Computed values

When a V atom (in C6H16O4V; bonded to 4 O, and to O of the surface) of the adsorbed product of the step O-VO(OiPr)2* + H2O → O-V(OH)2(OiPr)2* (earlier: VO(OiPr)3 binds at O-H and loses OiPr as iPrOH) on silanol-terminated SiO$_2$ (α-cristobalite, (101) face) with 4.9 single ≡Si–OH sites per nm² (coverage 0.61 per nm²) is calculated with r²SCAN ΔSCF on r²SCAN+rVV10 geometries (remark: not checked against measurements; the product may have lower forms; less sure, as electrons probably drifted into a level that the hole pulls down; less sure for a transition metal in a compound), the core-level V 2p3/2 binding-energy shift (relative to V bonded to 4 O in gaseous VO(OiPr)3) is 1.21 eV and the final-state (screening) part of the V 2p3/2 shift (relative to V bonded to 4 O in gaseous VO(OiPr)3) is -1.14 eV.
When the complex formed by O-site N and a Ga vacancy in beta-Ga$_2$O$_3$ (on the Ga site with 4 O neighbours at a mean 1.84 Å and the O site with 3 Ga neighbours at a mean 1.87 Å, net spin 0 μB at charge +2 and 1 μB at charge +1) is calculated with HISS (remark: one charge is never the lowest (negative U); the same atoms are lower as another defect; it has rearranged away from the named sites; this method missed its lab check), the (+1/+2) double donor level above the valence band is 3.19 eV and the (+1/+2) double donor level below the conduction band is 2.20 eV.
When Sb on Cd's site in zinc-blende CdTe in F-43m (charge +1) is calculated with r²SCAN (remark: such values missed their lab check, which had only other elements), the tellurium 3d initial-state chemical shift in binding energy, referenced to the perfect lattice and averaged over the 3 atoms in the lower-valued of 2 distinct sets lying 3.0 Å from the centre of the defect is 0.53 eV, the initial-state Te 3d core-level binding energy shift relative to the pristine crystal for an atom 3.0 Å from the defect center (higher value of 2 inequivalent site types at that distance) is 0.60 eV and the mean initial-state Cd 3d binding energy shift of 11 atoms at 4.7 Å from the defect centre, relative to the pristine crystal is 0.30 eV.
When an interstitial Ti atom in ordered GeSe$_{0.75}$S$_{0.25}$ in P-1 (an ordered alloy) is calculated with DD-RSH-CAM, the shortest Ti–S separation, defect charge +3 is 2.36 Å, the shortest Ti–S separation, defect charge +2 is 2.40 Å, the shortest Ti–S separation, defect charge 0 is 2.45 Å and the shortest Ti–S separation, defect charge -1 is 2.29 Å.
We ran harmonic transition-state theory on RPBE//rev-vdW-DF2 on the reaction N2H4* → 2 NH2* on Ir(211) precovered with 1.6 hfac per nm² (1.82 nm² cell, hfac: hexafluoroacetylacetonate) (remark: any barrier to entering the layer is left out) and found that its log10 of the reactive sticking coefficient at 300 °C, neglecting site blocking by the layer is 0.0.
We ran optB88-vdW//rev-vdW-DF2 on the surface reaction SiF$_3$N(CH$_3$)$_2$_ads → SiF$_2$N(CH$_3$)$_2$_ads + F_ads on NiSi(010) terminated by both Ni and Si atoms (axis convention b < a < c) (remark: the same calculation in rev-vdW-DF2 missed its lab check) and found that its reaction barrier measured from the adsorbed reactant is 0.38 eV and its apparent activation barrier, referenced to the gas-phase reactant is -0.24 eV.
We ran DD-r²SCAN on the complex formed by In-site W and a native O interstitial in InGaZnO$_4$ in P2/m (with its cations ordered, on the In site with 6 O neighbours at a mean 2.19 Å, net spin 1 μB at charge +2 and 0 μB at charge +1, in a metastable form at charge +2) (remark: one charge is never the lowest (negative U)) and found that its (+1/+2) double donor level above the valence band is 1.13 eV and its (+1/+2) double donor level below the conduction band is 2.95 eV.
We ran PBEsol on diffusion of the interstitial B along the (211) twin boundary in θ-CuAl2 (remark: not checked against measurements) and found that its segregation energy referenced to the identical defect in bulk CuAl$_2$ (negative values favor segregation) is -0.64 eV.
When the complex formed by Zr-site Ca and O-site F in m-ZrO$_2$ (charge 0, spin 1/2, on the O site with 3 Zr at a mean 2.09 Å, about C1 symmetry, nucleus: Zr with 7 O at 2.05 to 2.30 Å, 4.03 Å from the atom with the most spin) is calculated with PBEsol on HSE06 geometries (remark: this charge is never the stable one; the sign means little, as η is near 1), the e²qQ/h (⁹¹Zr) is 25.0 MHz.
When SiH$_3$Cl* → SiH$_3$* + Cl* over Si-terminated Mo$_3$Si(110) in the presence of 3.7 PF$_3$ per nm² (1.35 nm² cell) is calculated with harmonic transition-state theory on r²SCAN+rVV10//rev-vdW-DF2 (remark: the same calculation in rev-vdW-DF2 missed its lab check on clean surfaces' barriers; the layer rearranges into a higher form than its reference, and a lower one may exist), the log10 of the forward rate constant in s⁻¹ at 200 °C is 8.5, the log10 of the forward rate constant in s⁻¹ at 300 °C is 9.2, the log10 of the forward rate constant in s⁻¹ at 400 °C is 9.7, the log10 of the reverse rate coefficient in s⁻¹ per surface site at 300 °C, for unit coverages of the reacting species is 8.8 and the log10 of the reactive sticking coefficient at 300 °C, neglecting site blocking by the layer is -0.1.
When the reaction Rh(acac)(cod)* → Rh(CH3C(O)CHC(CH2)O)(cod)* + H* on Rh(211) precovered with 5.6 CH3 per nm² (1.78 nm² cell, acac: acetylacetonate, cod: 1,5-cyclooctadiene) is calculated with harmonic transition-state theory on r²SCAN+rVV10//rev-vdW-DF2 (remark: the same calculation in rev-vdW-DF2 missed its lab check on clean surfaces' barriers; the slab's lower magnetic state isn't used; may be too fast, as any rise to the separated fragments isn't counted), the log10 of the forward rate constant in s⁻¹ at 200 °C is 2.8, the log10 of the forward rate constant in s⁻¹ at 300 °C is 4.4, the log10 of the forward rate constant in s⁻¹ at 400 °C is 5.6 and the log10 of the reactive sticking coefficient at 300 °C, neglecting site blocking by the layer is -1.0.
We ran HSE06 on the complex formed by Si-site B and Si-site P in hafnon (HfSiO$_4$) (charge +1, spin 1/2, about Cs symmetry, nucleus: Si with 4 O at 1.62 to 1.63 Å, 3.22 Å from the atom with the most spin) (remark: the isotropic part lacks core polarization) and found that its ²⁹Si isotropic hyperfine coupling constant is 0.82 MHz and its ²⁹Si dipolar hyperfine coupling T (A∥ = a$_{iso}$ + 2T) is -0.36 MHz.
When gaseous Nb(O)H(OiPr)2 (name: hydridodiisopropoxooxoniobium) is calculated with ωB97M-V without VV10//ωB97X-D3(BJ), the permanent dipole moment (PDM) is 2.73 D.
When gaseous TaH4Br is calculated with ωB97X-D3(BJ), the electric dipole magnitude is 1.39 D.
We ran PBEsol ΔSCF on r²SCAN+rVV10 geometries on a Ti atom (in Cl3Ti; bonded to 3 Cl, and to 2 Ge of the surface) of the adsorbed product of the step TiCl4 → TiCl3* + Cl* on p(2×2) asymmetric-dimer reconstruction of clean Ge(100) (coverage 0.78 per nm²) (remark: its lab check passed, but had no case like this; its calibration, in a metal, may not carry over; the product may have lower forms; less sure, as electrons probably drifted into a level that the hole pulls down; less sure for a transition metal in a compound) and found that its Ti 2p3/2 binding energy (referenced to the vacuum level of the adsorbate-free surface, calibrated to one measured line) is 460.31 eV.
When a regular Hf-O bond near the interface of orthorhombic Hf0.5Zr0.5O2(100) on amorphous Al2O3 (0.0 Å into the amorphous Al2O3 from interface 1, total charge 0, reaction: among the atoms of Hf-O + H2O, a step that breaks Al-O, Al-O, Al-O and O-H and forms Zr-O, Hf-O, Al-O, Al-O, Al-O and O-H) is calculated with RPBE (remark: one path at one site in one model; not checked against measurements), the initial-state energy relative to the isolated neutral site and gas-phase H$_2$O is 0.54 eV and the energy of the reaction-path end point relative to the neutral site and H$_2$O at infinite separation is 0.90 eV.